Simulation summary

phonons alone in r2SCAN, at 300 K gives rhombohedral Zr2AsPo2 [R-3m] a mean free path of electrons at 300 K in r2SCAN of 4.7 nm.
G₀W₀@r2SCAN (with r2SCAN's spin-orbit coupling added) predicts that Na2LiI5 [P-3m1] has a calculated least direct gap by G0W0 with spin-orbit coupling of 3.14 eV and a calculated excess of the least direct gap over the band gap by G0W0 with spin-orbit coupling of 0.00 eV.
a fit to the RPA's screening (on r2SCAN's bands) gives monoclinic PbBrCl3 [P21/m] an inverse range of the screening of 1.16 Å⁻¹.
r2SCAN predicts that trigonal HfZrN2S [P3m1] has an electron effective mass of 0.45 m_e.
r2SCAN predicts that tetragonal Th2PoTe [P4/mmm] has a formation energy of -1.07 eV/atom.
r2SCAN, of the electrons alone gives trigonal BaPb2I6 [P-31m] a birefringence of 0.211 and a refractive index of 2.148.
r2SCAN+rVV10 gives orthorhombic zinc nitride fluoride (Zn2NF) [Pna21] a magnetic moment of 0.00 μB/atom.
HSE06 predicts that NaCuSe [P63/mmc] has a calculated band gap of 1.11 eV.